At the DD-r2SCANH level, Mg2GeO4 (I-42d) shows a calculated band gap of 7.03 eV. Experiment gives Mg2GeO4 (spinel, Fd-3m) an optical gap of 5.1 eV (film, spectroscopic ellipsometry).

According to r2SCAN, C14H12O8S4 (P-1) has a calculated band gap of 0.92 eV.

At the vdW-DF-cx level, C20H17ClN2O4 (P1) (2 GPa) shows a calculated band gap of 3.18 eV.

According to HSE06, PbSnZnSe3 (lead tin zinc selenide) (P2_1/m) has a calculated band gap of 1.28 eV.

At the LDA level, β1-Cu3Al (Fm-3m) (+1.5% biaxial strain in the (110) plane, other dimensions held) shows a calculated band gap of 0.00 eV.

According to LDA, the Rh-Au compound Rh7Au2 (P-31m) has a calculated band gap of 0.00 eV.

At the r2SCAN level, Pb2CGe (R3m) (+1.5% uniaxial strain along [0001], other dimensions held) shows a calculated band gap of 0.00 eV.

At the HSE06+D3(BJ) level, BiSF (P3m1) shows a calculated band gap of 2.14 eV.

At the HSEsol level, the Np-Ga compound NpGa3 (P4/mmm) (remark: not the ground state) shows a calculated band gap of 0.00 eV.

At the HSE06 level, cotunnite-type CdF2 ((010) in-plane biaxial strain of +3%) shows a calculated band gap of 4.85 eV. In the lab, unstrained CdF2 (Fm-3m) shows a band gap of 8.0 eV (approximate value).

At the HSE06+D3(BJ) level, Cl (Cmce) shows a calculated band gap of 3.80 eV.

According to r2SCAN, ordered In0.875Al0.125Sb (Amm2) has a calculated band gap of 0.25 eV.

At the HSE03 level, CoCuO4 (cobalt copper oxide) (I4_1md) (16 GPa) shows a calculated band gap of 0.00 eV.

At the PBEsol level, SeO2 (Pmc2_1) (2 GPa) shows a calculated band gap of 3.79 eV.

At the B3PW91 level, SnY4S7 (tin yttrium sulfide) (P-3m1) (1 GPa) shows a calculated band gap of 2.50 eV.

According to r2SCAN, the Ti-Rh-Al compound Ti5Rh4Al (P4/mmm) has a calculated band gap of 0.00 eV.

At the SG4 level, LaCoIn4 (Cmcm) shows a calculated band gap of 0.00 eV.

At the PBEsol+SOC level, L10 CoPt (P4/mmm) (-1.5% biaxial strain in the (001) plane) shows a calculated band gap of 0.00 eV. When unstrained CoPt (phase not stated) is measured, the band gap is 0 eV (metallic, no gap).

According to HSE06, the Hf-Zr-Al compound Hf2Zr2Al3 (P6/mmm) (+2% biaxial strain parallel to (0001), zero out-of-plane strain) has a calculated band gap of 0.00 eV.

At the r2SCAN level, Pb2SnS2Te (P3m1) shows a calculated band gap of 0.49 eV.

At the HSE06 level, Ti2SnSe6 (titanium tin selenide) (C2/m) shows a calculated band gap of 0.53 eV.

At the PBEsol level, the Ag-Au-Cu-In compound AgAuCu3In (P-3m1) (P-3m1 chemical order, 100% hetero-pairs) shows a calculated band gap of 0.00 eV.

According to M06, C3H12GaN (R3m) has a calculated band gap of 7.32 eV.

At the GLLB-SC level, ordered ZnSe0.2Te0.8 (I-4) shows a calculated band gap of 2.07 eV.